We ran G0W0@r²SCAN + r²SCAN relaxation energies on P_{F} in rhombohedral FOY (R-3m) (remark: an unsure finite-size correction; the host's gap may be too narrow; not converged with the cell's size; not checked against measurements) and found that its trap level Et − Ev (+4/+6) is 2.48 eV and its trap level Et − Ev (+2/+4) is 3.67 eV.

We ran r²SCAN with HSE06 band edges on Mo_{Dy} in C-type Dy2O3 (Wyckoff 8a site, 6-fold coordinated by O, mean neighbour distance 2.28 Å) (remark: less sure for a partly filled d or f shell; a charge may not be stable; the host's gap may be too narrow) and found that its trap level Et − Ev (-1/0) is 5.43 eV and its trap depth Ec − Et (-1/0) is 0.03 eV.

When Mn_{Si} in 4H-CSi (Si(h) site, total magnetization 2 μ_B (q = +1) and 3 μ_B (q = 0)) is calculated with DD-r²SCAN, the trap level Et − Ev (0/+1) is 1.18 eV and the trap depth Ec − Et (0/+1) is 2.32 eV.

When Zn_{i} in HfO4Zr (Cmmm) is calculated with DD-RSH-CAM (remark: a lower state may be missing; a less sure level; a charge may not be stable; this method missed its lab check), the trap level Et − Ev (+1/+2) is 5.81 eV, the trap depth Ec − Et (+1/+2) is 0.64 eV, the trap level Et − Ev (0/+1) is 6.01 eV and the trap depth Ec − Et (0/+1) is 0.44 eV.

When As_{In} in InSb is calculated with DD-RSH-CAM (remark: an unsure finite-size correction; a charge may not be stable; a lower state may be missing; spin-orbit coupling matters here, and is left out; this method missed its lab check), the trap level Et − Ev (+1/+2) is 0.03 eV and the trap depth Ec − Et (+1/+2) is 0.41 eV.

When Ga_{Mg} in Al2MgO4 spinel (Fd-3m) is calculated with HSE06 (remark: a lower state may be missing; a charge may not be stable; the host's gap may be too narrow; this method missed its lab check), the trap level Et − Ev (0/+1) is 6.51 eV, the trap depth Ec − Et (0/+1) is 0.67 eV, the trap level Et − Ev (-1/0) is 6.52 eV and the trap depth Ec − Et (-1/0) is 0.66 eV.

We ran r²SCAN with HSE06 band edges on Fe_{i} in AlAs (remark: a lower state may be missing; less sure for a partly filled d or f shell) and found that its trap level Et − Ev (+1/+2) is 0.37 eV, its trap depth Ec − Et (+1/+2) is 1.72 eV, its trap level Et − Ev (0/+1) is 1.33 eV and its trap depth Ec − Et (0/+1) is 0.76 eV.

When the V_{Ga}-F_{N} complex in GaN (μ_tot(q = 0) = 1 μB, μ_tot(q = -1) = 0 μB) is calculated with r²SCAN (remark: this method missed its lab check), the trap level Et − Ev (-1/0) is 1.06 eV and the trap depth Ec − Et (-1/0) is 1.30 eV.

We ran DD-RSH-CAM on Er on Ge's site in zinc-blende GeSi (F-43m) (remark: not converged with the cell's size; a charge may not be stable; this method missed its lab check; 4f levels left out) and found that its trap level Et − Ev (0/+1) is 0.12 eV, its trap depth Ec − Et (0/+1) is 0.88 eV, its trap level Et − Ev (-1/0) is 0.23 eV and its trap depth Ec − Et (-1/0) is 0.77 eV.

When Ti_{Y} in C-type O3Y2 (Wyckoff 8a site, 6-fold coordinated by O, mean neighbour distance 2.28 Å) is calculated with DD-RSH-CAM (remark: less sure for a partly filled d or f shell; the carriers may be the host's own; a charge may not be stable; the host's gap may be too wide; this method missed its lab check), the trap level Et − Ev (-1/0) is 6.24 eV and the trap depth Ec − Et (-1/0) is 0.84 eV.

When Mo_{i} in cubic AsB (F-43m) is calculated with G0W0@r²SCAN + r²SCAN relaxation energies (remark: a lower state may be missing; less sure for a partly filled d or f shell; not converged with the cell's size; not checked against measurements), the trap level Et − Ev (0/+1) is 0.66 eV.

When OH on Se's site in free-standing monolayer InSe is calculated with r²SCAN+rVV10 + spin-orbit coupling (remark: such values missed their lab check), the trap level Et − Ev (0/+1) is 1.43 eV, the trap depth Ec − Et (0/+1) is 0.62 eV, the ε(+1/0) − E_vac is -4.81 eV, the trap level Et − Ev (-1/0) is 1.71 eV, the trap depth Ec − Et (-1/0) is 0.34 eV and the ε(0/-1) − E_vac is -4.53 eV.

We ran HISS on Nb on Ge's site in diamond-cubic Ge (Fd-3m) (net spin 1 μB at charge 0 and 2 μB at charge -1) (remark: this method missed its lab check) and found that its trap level Et − Ev (-1/0) is 0.27 eV and its trap depth Ec − Et (-1/0) is 0.79 eV.

We ran HSE06 on Ru on C's site in C (Fd-3m) (net spin 1 μB at charge +1 and 0 μB at charge 0) and found that its trap level Et − Ev (0/+1) is 0.09 eV and its trap depth Ec − Et (0/+1) is 5.20 eV.

When As on N's site in beta-Si3N4 (P63/m) (on the N site with 3 Si neighbours at a mean 1.73 Å, net spin 0 μB at charge +2 and 1 μB at charge +1) is calculated with DD-r²SCAN (remark: one charge is never the lowest (negative U)), the trap level Et − Ev (+1/+2) is 2.10 eV and the trap depth Ec − Et (+1/+2) is 4.85 eV.

When Cl on S's site in Ge4Se3S (P-1) (an ordered alloy) is calculated with HSE06 + a hydrogenic model with r²SCAN's band mass (remark: this method missed its lab check), the trap level Et − Ev (0/+1) is 1.45 eV and the trap depth Ec − Et (0/+1) is 0.01 eV.

When B_{Si} in α-quartz O2Si (P3_221) (μ_tot(q = 0) = 1 μB, μ_tot(q = -1) = 0 μB) is calculated with r²SCAN (remark: this method missed its lab check), the trap level Et − Ev (-1/0) is 1.08 eV and the trap depth Ec − Et (-1/0) is 5.53 eV.

We ran DD-RSH-CAM on As_{N} in Al3N4Y (Cm) (ordered alloy, Wyckoff position 2a, coordinated by 4 Al at an average distance of 2.02 Å) (remark: a lower state may be missing) and found that its trap level Et − Ev (+2/+3) is 0.88 eV, its trap depth Ec − Et (+2/+3) is 3.39 eV, its trap level Et − Ev (0/+2) is 1.22 eV and its trap depth Ec − Et (0/+2) is 3.05 eV.

We ran HSE06 on r²SCAN geometries on an extra Ga atom in amorphous SiO2 of ordinary density, built by bond switching (mean over cells' lowest sites) (remark: not checked against measurements; the glass is a bond-switching model) and found that its trap level Et − Ev (+1/+3) is 0.98 eV and its trap level Et − Ev (0/+1) is 5.73 eV.

When As_{Mg} in MgO is calculated with r²SCAN with HSE06 band edges (remark: the host's gap may be too narrow), the trap level Et − Ev (0/+1) is 5.37 eV and the trap depth Ec − Et (0/+1) is 1.16 eV.

When S-site H in free-standing GaS single layer is calculated with HSE06 (remark: such values missed their lab check), the trap level Et − Ev (0/+1) is 1.64 eV, the trap depth Ec − Et (0/+1) is 1.60 eV, the ε(+1/0) − E_vac is -5.13 eV, the trap level Et − Ev (-1/0) is 1.95 eV, the trap depth Ec − Et (-1/0) is 1.29 eV and the ε(0/-1) − E_vac is -4.83 eV.

When the N dopant at the O site of amorphous Ga-Zn-O with cation ratio Ga:Zn = 1:5 (at the oxygen site with four zinc nearest neighbours at 1.89, 1.94, 1.96 and 2.19 Å prior to defect formation) is calculated with HSE06 (remark: a learned potential made the glass; not checked against measurements, and a related check on crystals missed; one site in one model), the trap level Et − Ev (-1/+1) is 1.70 eV.

We ran r²SCAN on Ag_{Ga} in monoclinic Ga2O3 (6-fold O-coordinated Ga site, mean distance 2.00 Å, total magnetic moment 1 μB for q = -1 and 0 μB for q = -2) (remark: this method missed its lab check) and found that its trap level Et − Ev (-2/-1) is 2.69 eV and its trap depth Ec − Et (-2/-1) is 0.33 eV.

We ran DD-RSH-CAM on Na_{Si} in GeSi3 (P-4m2) (ordered alloy, Wyckoff 2g, site coordination 2 Si + 2 Ge, d_avg = 2.38 Å) (remark: this method missed its lab check) and found that its trap level Et − Ev (0/+1) is 0.20 eV, its trap depth Ec − Et (0/+1) is 0.69 eV, its trap level Et − Ev (-1/0) is 0.72 eV and its trap depth Ec − Et (-1/0) is 0.18 eV.

When Er_{Zr} in zircon-type O4SiZr is calculated with DD-RSH-CAM (remark: a lower state may be missing; a charge may not be stable; the carriers may be the host's own; this method missed its lab check; 4f levels left out), the trap level Et − Ev (0/+1) is 1.36 eV and the trap depth Ec − Et (0/+1) is 6.61 eV.

When the V_{Si}-Al_{Si} complex in Si (μ_tot(q = 0) = 1 μB, μ_tot(q = -1) = 2 μB) is calculated with DD-r²SCAN (remark: the spin is unsure), the trap level Et − Ev (-1/0) is 0.38 eV and the trap depth Ec − Et (-1/0) is 0.76 eV.

We ran r²SCAN with HSE06 band edges on Mo_{i} in ferroelectric LiNbO3 (R3c) (remark: a lower state may be missing; less sure for a partly filled d or f shell; an unsure finite-size correction; a charge may not be stable; the host's gap is unsure; the guest may have taken a host atom's site) and found that its trap level Et − Ev (+5/+6) is 2.69 eV, its trap depth Ec − Et (+5/+6) is 2.34 eV, its trap level Et − Ev (+4/+5) is 2.89 eV and its trap depth Ec − Et (+4/+5) is 2.14 eV.

When substitutional Nb on the S site in freestanding 2H-MoS2 monolayer is calculated with rev-vdW-DF2 (remark: such values missed their lab check), the trap level Et − Ev (0/+1) is 0.78 eV, the trap depth Ec − Et (0/+1) is 0.94 eV, the ε(+1/0) − E_vac is -5.38 eV, the trap level Et − Ev (-1/0) is 1.88 eV, the trap depth Ec − Et (-1/0) is -0.15 eV and the ε(0/-1) − E_vac is -4.28 eV.

When the Ti_{Al}-C_{N} complex in AlN (ground-state structure at each charge state q) is calculated with HSE06 (remark: not checked against measurements), the trap level Et − Ev (0/+1) is 0.67 eV, the ∂(ε(+1/0) − E_VBM)/∂P is 0 meV/GPa and the pressure dependence of the (+1/0) level depth below EC, d(EC − ET)/dP is 44 meV/GPa.

When Mo_{i} in corundum (Al2O3) is calculated with r²SCAN with HSE06 band edges (remark: a lower state may be missing; less sure for a partly filled d or f shell; an unsure finite-size correction; the host's gap may be too narrow; the guest may have taken a host atom's site), the trap level Et − Ev (+4/+5) is 1.24 eV, the trap depth Ec − Et (+4/+5) is 6.87 eV, the trap level Et − Ev (+3/+4) is 2.44 eV, the trap depth Ec − Et (+3/+4) is 5.66 eV, the trap level Et − Ev (+2/+3) is 4.49 eV and the trap depth Ec − Et (+2/+3) is 3.62 eV.

We ran r²SCAN with HSE06 band edges on Cl_{P} in zinc-blende AlP and found that its trap level Et − Ev (+1/+2) is 1.81 eV, its trap depth Ec − Et (+1/+2) is 0.48 eV, its trap level Et − Ev (0/+1) is 2.13 eV and its trap depth Ec − Et (0/+1) is 0.15 eV.

When the Ti_{Hf}-F_{O} complex in ferroelectric orthorhombic HfO2 (ground-state structure at each charge state q) is calculated with r²SCAN (remark: not checked against measurements), the trap level Et − Ev (-1/0) is 4.07 eV, the ∂(ε(0/-1) − E_VBM)/∂P is 22 meV/GPa and the pressure dependence of the (0/-1) level depth below EC, d(EC − ET)/dP is -11 meV/GPa.